- Fe2NiSi3 (P2_12_12_1), spin-unpolarized: r2SCAN meta-GGA calculated VBM–CBM gap 0.3 eV
- Ba2TiO3(O2) (P2_12_12_1): HSE06 hybrid DFT calculated VBM–CBM gap 5.7 eV
- CsScO2 (P63/mmc): HSE06 hybrid DFT calculated VBM–CBM gap 3.8 eV
- BaTaF7 (Pa-3): HSE06 hybrid DFT calculated VBM–CBM gap 8.1 eV
- ZnS (zinc monosulfide) (Pa-3): HSE06 hybrid DFT calculated VBM–CBM gap 2.4 eV; vs experiment: ZnS (sphalerite, F-43m): band gap = 3.6 eV (at Γ)
- Ce2ZrO6 (P-3m1): HSE06 hybrid DFT calculated VBM–CBM gap 3.4 eV
- CsMgGaTe3 (Cmcm): HSE06+D3 calculated VBM–CBM gap 1.2 eV
- Ag16Al8B7PSe32 (P-4): r²SCANh calculated VBM–CBM gap 1.7 eV
- VWMn2Fe2AlSi (P-4m2): HSE06 hybrid DFT calculated VBM–CBM gap 0.3 eV
- Ni3P2 (Cmcm): r2SCAN meta-GGA calculated VBM–CBM gap 0.0 eV
- BaSr3In2O6Cl2 (P-42_1m): HSE06 hybrid DFT calculated VBM–CBM gap 3.7 eV
- Ti4Pt4AlGe3 (P-43m): r2SCAN meta-GGA calculated VBM–CBM gap 0.0 eV
- BiMg2ScMo6O24 (P21): HSE06 hybrid DFT calculated VBM–CBM gap 2.7 eV
- TiW2Si3O14 (C2): HSE06 hybrid DFT calculated VBM–CBM gap 4.6 eV
- MgSe (P63/mmc): HSEsol calculated VBM–CBM gap 2.9 eV; vs experiment: MgSe (zinc blende, F-43m): band gap = 4.05 eV (300 K)
- Y2TeSe (R-3m): r²SCAN+rVV10 calculated VBM–CBM gap 0.0 eV